First-principles data

According to HSE, a nearest-neighbor Al_Si–As_Si pair in α-quartz silica in P3221 (lowest formation energy configuration for each q) (remark: not checked against measurements) has a relaxation volume (charge +1, Fermi level at the valence band top) of 1.7 Å³ and a relaxation volume (charge +1, Fermi level at the conduction band bottom) of 18.5 Å³.